Calculated properties

| crystal | symmetry | functional | computed minimum direct energy gap [eV] |
|---|---|---|---|
| rhombohedral ordered In0.5Ga0.5Se0.75Te0.25 | R3m, #160 | revPBE0 | 1.826 |